1. unpassivated a-HfO₂ slab without adsorbates, reaction [C6H5N]H* + HfCl4 → [C6H5N]HfCl3* + HCl at a full inhibitor layer of aniline (bound by aniline → C6H6N* + H*; 1.7 per nm²), less one molecule per cell,, slab cell with a surface area of 1.19 nm²: optB88-vdW//r²SCAN+rVV10 (remark: not checked against measurements; from a constrained structure, not a true saddle; one patch of a glass that a learned potential made; the reference layer relaxed to a lower form; the true top may be higher) transition-state energy (relative to the separated reactants) -1.01 eV, activation barrier (from the adsorbed state) 1.80 eV
2. bare tungsten(110), reaction C4H9S* + NH3 → BuSH + NH2* at a full inhibitor layer of butanethiol (bound by BuSH → C4H9S* + ½ H2; 6.1 per nm²), 10 Pa gas pressure, 1.48 nm² cell: transition-state theory on rev-vdW-DF2//r²SCAN+rVV10 (remark: r2SCAN+rVV10 missed its lab check on layers' densities and losses) log10 of the reverse rate constant in s⁻¹ (250 °C) 7.3, Arrhenius activation energy of desorption of the gaseous product (250 °C) 0.92 eV, log10 of the rate constant of desorption of the gaseous product in s⁻¹ (250 °C) 9.7, log10 of the reaction probability per collision (250 °C) -15.4
3. bare ruthenium(0001), bis(acetylacetonato)dicarbonylruthenium adsorbed on a full inhibitor layer of acetic acid (bound by AcOH → C2H3O2* + ½ H2; 7.6 per nm²), less one molecule per cell,, slab cell with a surface area of 1.57 nm²: transition-state theory on r²SCAN+rVV10 (remark: not checked against measurements; with estimated vibrations) Arrhenius activation energy of molecular desorption (250 °C) 0.84 eV, log10 of the prefactor of molecular desorption in s⁻¹ (250 °C) 18.7, log10 of the rate constant of molecular desorption in s⁻¹ (150 °C) 8.7, log10 of the rate constant of molecular desorption in s⁻¹ (250 °C) 10.7, log10 of the rate constant of molecular desorption in s⁻¹ (350 °C) 11.9
4. amorphous TiO2 with 4.1 OH per nm², reaction O-H* + Ru(EtCp)(dmpd) → O-Ru(dmpd)* + EtCpH (Ru(EtCp)(dmpd) = (2,4-dimethylpentadienyl)(ethylcyclopentadienyl)ruthenium), 1.46 nm² cell, gas at 10 Pa: transition-state theory on r²SCAN+rVV10 (remark: this method missed its lab check on sticking probabilities; one patch of a glass that a learned potential made) log10 of the net rate per site in s⁻¹, ignoring competing reactions (250 °C) -6.8, log10 of the net rate per site in s⁻¹, ignoring competing reactions (350 °C) -5.2, log10 of the net rate per site in s⁻¹, ignoring competing reactions (450 °C) -4.3
5. bare copper(111), dicarbonyl(cyclopentadienyl)cobalt adsorbed, slab cell with a surface area of 0.88 nm²: RPBE//r²SCAN+rVV10 (remark: not checked against measurements; a structure isn't fully relaxed) molecular adsorption energy (negative if bound) 0.67 eV
6. hydroxylated SiO₂(101) in the α-cristobalite phase with 4.9 single (Q³) silanol sites per nm², Mo(CO)6 adsorbed, slab cell with a surface area of 1.63 nm²: r²SCAN+rVV10 change in the cell's dipole moment on adsorption (positive if its positive end points outward) -0.02 e Å, zero-point correction to the adsorption energy 0.01 eV, harmonic entropy of adsorption (250 °C, 1 bar) -167 J/(mol K)
7. unpassivated a-Al₂O₃ slab without adsorbates, tricarbonyl(2,3-dimethylbutadiene)ruthenium adsorbed, slab cell with a surface area of 1.11 nm²: r²SCAN+rVV10 (remark: one patch of a glass that a learned potential made) shortest distance from the molecule's O to the surface's Al 2.09 Å, net Bader charge of the adsorbed molecule -0.04 e
8. disordered RuO2 layer on Ru(0001), with 3.8 OH per nm² (a model of ruthenium's native oxide), carrying the product of O-H* + MoO2Br2 → O-MoO2Br* + HBr, reaction MoO2Br* + H2 → MoHO2* + HBr, slab cell with a surface area of 1.57 nm²: r²SCAN+rVV10 (remark: one patch of a glass that a learned potential made) H-Br distance at the transition state (a bond that the reaction forms) 1.73 Å, Mo-H distance at the transition state (a bond that the reaction forms) 1.86 Å, H-H distance at the transition state (a bond that the reaction breaks) 0.96 Å, Mo-Br distance at the transition state (a bond that the reaction breaks) 3.47 Å, lower bound on the transition state's imaginary frequency 195 cm-1, zero-point correction to the transition-state energy (relative to the separated reactants) 0.10 eV
9. bare cobalt(0001), dicarbonyl(cyclopentadienyl)cobalt adsorbed on a full inhibitor layer of aniline (bound by aniline → C6H6N* + ½ H2; 2.0 per nm²), less one molecule per cell,, 10 Pa gas pressure, 1.47 nm² cell: transition-state theory on rev-vdW-DF2//r²SCAN+rVV10 (remark: not checked against measurements; with estimated vibrations) log10 of the equilibrium fractional coverage by the intact molecule, ignoring reactions (250 °C) 0.0
10. amorphous MoO₃ with 4.1 × 10¹⁴ OH/cm² (model of Mo native oxide), reaction [C2H5O]* + HfCl4 → Cl* + [C2H5O]HfCl3 at a full inhibitor layer of ethanol (bound by EtOH + OH* → C2H5O* + H2O; 3.4 per nm²), slab cell with a surface area of 1.46 nm²: ωB97M-V//r²SCAN+rVV10 (remark: not checked against measurements; one patch of a glass that a learned potential made) reaction energy (from the separated reactants to the adsorbed products) -0.96 eV, reaction energy (from the separated reactants to the separated products) 0.05 eV
11. bare Cu(111) versus methylated amorphous SiO2 (a model of SiOCH), with 2.8 Si-CH3 and 1.4 OH per nm², initial uptake of tetraisopropoxohafnium with no inhibitor, precursor at 10 Pa: transition-state theory on rev-vdW-DF2//r²SCAN+rVV10 (no better than guessing on published processes) (remark: this method missed its lab check on sticking probabilities; first steps on ideal surfaces, not a film's selectivity; one patch of a glass that a learned potential made; the limits are for a further step that takes 1 s or no time; the slab may have a lower form; this approach missed its lab check on selectivity; uptake on Cu(111) may be too high) lower limit of log10 of the uptake rate on Cu(111) over that on SiOCH (150 °C) -1.2, lower limit of log10 of the uptake rate on Cu(111) over that on SiOCH (250 °C) -2.3, lower limit of log10 of the uptake rate on Cu(111) over that on SiOCH (350 °C) -2.2
12. TiN(111), with a full layer of O in the places of the next N, and H on one O in three, reaction O-H* + Ru(PhEt)(Et-chd) → O-Ru(PhEt)(Et-chd·H)* (Ru(PhEt)(Et-chd) = (1-ethyl-1,4-cyclohexadiene)(ethylbenzene)ruthenium), 0.93 nm² cell: optB88-vdW//r²SCAN+rVV10 (remark: not checked against measurements) reaction energy (from the separated reactants to the adsorbed products) -0.87 eV
13. β-Si3N4(0001) with 6.0 OH and 6.0 NH per nm², carrying the product of O-H* + Mo(MeCp)(CO)2(NO) → O-Mo(CO)2(NO)* + MeCpH, H2 adsorbed, slab cell with a surface area of 1.50 nm²: rev-vdW-DF2//r²SCAN+rVV10 (remark: not checked against measurements; the precursor's own reaction is doubtful; the slab has a lower form) molecular adsorption energy (negative if bound) -0.18 eV
14. bare cubic-phase TaN(100) with a distortion, tetraisopropoxohafnium adsorbed, slab cell with a surface area of 1.54 nm²: optB88-vdW//r²SCAN+rVV10 (remark: not checked against measurements; a structure isn't fully relaxed; its electronic state is in doubt; the ideal slab's distortion is peculiar to this cell) molecular adsorption energy (negative if bound) -4.50 eV
15. native oxide of tungsten, modeled as amorphous WO₃ with 4.1 OH per nm², reaction O-H* + MoCl5 → O-MoCl4* + HCl at a full inhibitor layer of trimethoxy(propyl)silane (bound by Si(nPr)(OMe)3 + H* → SiC5H13O2* + CH4O; 2.0 per nm²), less one molecule per cell,, 10 Pa gas pressure, 1.46 nm² cell: transition-state theory on r²SCAN+rVV10 (remark: not checked against measurements; from a constrained structure, not a true saddle; one patch of a glass that a learned potential made; with estimated vibrations) Arrhenius activation energy of the reaction from the adsorbed state (400 °C) 1.00 eV, log10 of the prefactor of the reaction from the adsorbed state in s⁻¹ (400 °C) 13.2, log10 of the rate constant of the reaction from the adsorbed state in s⁻¹ (400 °C) 5.7, log10 of the reaction probability per collision (400 °C) -5.2
16. bare W-terminated WC(0001), reaction Ru(tmm)(CO)3 → C7H5O3Ru* + H* (by C-H scission; Ru(tmm)(CO)3 = tricarbonyl(trimethylenemethane)ruthenium) at a full inhibitor layer of aniline (bound by aniline → C6H6N* + ½ H2; 3.4 per nm²), less one molecule per cell,, slab cell with a surface area of 0.88 nm²: optB88-vdW//r²SCAN+rVV10 (remark: not checked against measurements; the layer has a lower form) transition-state energy (relative to the separated reactants) -1.36 eV, activation barrier (from the adsorbed state) 0.34 eV, shift of the transition-state energy by the inhibitor (inhibited less uninhibited surface, each at its best site) 3.61 eV, reaction energy (from the separated reactants to the adsorbed products) -2.37 eV